Simulation summary

When vacancy-assisted Ag migration in TiC (#225) (on C's site, paired with a vacancy of C) is calculated with PBEsol on r2SCAN geometries (remark: the same calculation in r2SCAN missed its lab check), the diffusion activation energy at constant vacancy concentration is 2.86 eV.

We ran RPBE on r2SCAN geometries on vacancy-assisted Zn migration in Al<sub>3</sub>Sc (#221) (on Al's site, paired with a vacancy of Al) (remark: the same calculation in r2SCAN missed its lab check) and found that its diffusion activation energy at constant vacancy concentration is 0.96 eV.

When vacancy-assisted Ni migration in TiSi<sub>2</sub> (#70) (on Ti's site, paired with a vacancy of Ti, axes a < b < c) is calculated with optB86b-vdW on r2SCAN geometries (remark: the same calculation in r2SCAN missed its lab check; an upper bound; may be too low, as another hop didn't converge), the diffusion activation energy at constant vacancy concentration is 3.52 eV.